DFT results

Q: What does DFT (PBEsol) give for the (001) surface of VPtNi (C2/c) (4.3 Å film)?
A: The work function Φ is 4.98 eV.

Task: estimate the DFT (PBE) result for ordered Sc0.75In0.25N (R-3m, No. 166).
Answer: cell volume per atom 11.9 Å3/atom